Computed values

orthorhombic ordered Hf0.5Zr0.5Si [Pmn21, #31]; DFT-r2SCAN; imaginary part of the interband dielectric function at 0.5 eV: 62; imaginary part of the interband dielectric function at 0.75 eV: 48; imaginary part of the interband dielectric function at 1 eV: 38; imaginary part of the interband dielectric function at 1.25 eV: 31; imaginary part of the interband dielectric function at 1.5 eV: 27; imaginary part of the interband dielectric function at 2 eV: 19
monoclinic Ag5Au4Al2 [P2/m, #10]; DFT-r2SCAN; imaginary part of the interband dielectric function at 0.5 eV: 83; imaginary part of the interband dielectric function at 0.75 eV: 60; imaginary part of the interband dielectric function at 1 eV: 47; imaginary part of the interband dielectric function at 1.25 eV: 33; imaginary part of the interband dielectric function at 1.5 eV: 24; imaginary part of the interband dielectric function at 2 eV: 16
orthorhombic Ba2Zn2In [Immm, #71]; DFT-r2SCAN; imaginary part of the interband dielectric function at 0.5 eV: 27; imaginary part of the interband dielectric function at 0.75 eV: 29; imaginary part of the interband dielectric function at 1 eV: 28; imaginary part of the interband dielectric function at 1.25 eV: 26; imaginary part of the interband dielectric function at 1.5 eV: 25; imaginary part of the interband dielectric function at 2 eV: 14
La2YBi3 [P-3m1]; r2SCAN+rVV10; imaginary part of the interband dielectric function at 0.5 eV: 1.1; imaginary part of the interband dielectric function at 0.75 eV: 7.9; imaginary part of the interband dielectric function at 1 eV: 13; imaginary part of the interband dielectric function at 1.25 eV: 15; imaginary part of the interband dielectric function at 1.5 eV: 12; imaginary part of the interband dielectric function at 2 eV: 11
Ta3WMo2 [P4/mmm]; DFT-r2SCAN; imaginary part of the interband dielectric function at 3 eV: 18; imaginary part of the interband dielectric function at 5 eV: 19
Fe2Ni5Ga [Fmmm]; DFT-r2SCAN; imaginary part of the interband dielectric function at 0.5 eV: 84; imaginary part of the interband dielectric function at 0.75 eV: 38; imaginary part of the interband dielectric function at 1 eV: 34; imaginary part of the interband dielectric function at 1.25 eV: 33; imaginary part of the interband dielectric function at 1.5 eV: 28; imaginary part of the interband dielectric function at 2 eV: 24
Pd3Bi [I4/mmm]; DFT-r2SCAN; imaginary part of the interband dielectric function at 3 eV: 11; imaginary part of the interband dielectric function at 5 eV: 7.4
hexagonal SrRh2Ga3 [P6/mmm, #191]; DFT-r2SCAN; imaginary part of the interband dielectric function at 0.5 eV: 60; imaginary part of the interband dielectric function at 0.75 eV: 37; imaginary part of the interband dielectric function at 1 eV: 29; imaginary part of the interband dielectric function at 1.25 eV: 16; imaginary part of the interband dielectric function at 1.5 eV: 11; imaginary part of the interband dielectric function at 2 eV: 9.1
cubic NbFeIrAl [F-43m, #216]; DFT-r2SCAN; imaginary part of the interband dielectric function at 0.5 eV: 54; imaginary part of the interband dielectric function at 0.75 eV: 30; imaginary part of the interband dielectric function at 1 eV: 25; imaginary part of the interband dielectric function at 1.25 eV: 26; imaginary part of the interband dielectric function at 1.5 eV: 22; imaginary part of the interband dielectric function at 2 eV: 22
hexagonal Hf6CuBi2 [P-62m, #189]; DFT-r2SCAN; imaginary part of the interband dielectric function at 3 eV: 14; imaginary part of the interband dielectric function at 5 eV: 11
Pt9Cu2Zn [P4/mmm]; DFT-r2SCAN; imaginary part of the interband dielectric function at 3 eV: 10; imaginary part of the interband dielectric function at 5 eV: 4.5
rhombohedral Mn3C2 [R-3c, #167]; DFT-r2SCAN; imaginary part of the interband dielectric function at 0.5 eV: 33; imaginary part of the interband dielectric function at 0.75 eV: 29; imaginary part of the interband dielectric function at 1 eV: 28; imaginary part of the interband dielectric function at 1.25 eV: 31; imaginary part of the interband dielectric function at 1.5 eV: 27; imaginary part of the interband dielectric function at 2 eV: 24
tetragonal Fe4NiPt4 [I4/mmm, #139]; DFT-r2SCAN; imaginary part of the interband dielectric function at 3 eV: 17; imaginary part of the interband dielectric function at 5 eV: 6.5
tetragonal CuZn4 [I4/m, #87]; DFT-r2SCAN; imaginary part of the interband dielectric function at 0.5 eV: 27; imaginary part of the interband dielectric function at 0.75 eV: 9.8; imaginary part of the interband dielectric function at 1 eV: 30; imaginary part of the interband dielectric function at 1.25 eV: 41; imaginary part of the interband dielectric function at 1.5 eV: 37; imaginary part of the interband dielectric function at 2 eV: 23
tetragonal La2AgAu3Zn4 [P-4m2, #115]; DFT-r2SCAN; imaginary part of the interband dielectric function at 0.5 eV: 103; imaginary part of the interband dielectric function at 0.75 eV: 60; imaginary part of the interband dielectric function at 1 eV: 37; imaginary part of the interband dielectric function at 1.25 eV: 25; imaginary part of the interband dielectric function at 1.5 eV: 17; imaginary part of the interband dielectric function at 2 eV: 12
tetragonal La2MgPt3Zn4 [P-4m2, #115]; DFT-r2SCAN; imaginary part of the interband dielectric function at 0.5 eV: 76; imaginary part of the interband dielectric function at 0.75 eV: 58; imaginary part of the interband dielectric function at 1 eV: 47; imaginary part of the interband dielectric function at 1.25 eV: 29; imaginary part of the interband dielectric function at 1.5 eV: 23; imaginary part of the interband dielectric function at 2 eV: 12